DFT results

Within DFT-r2SCAN, zinc-blende Sn$_{0.5}$Ge$_{0.5}$ is found to have a volume of 28.8 Å3/atom.
FeCoZnSi [F-43m] (P = 6 GPa) was studied in PET-OMat-S (machine-learned potential), where its volume equals 11.6 Å3/atom.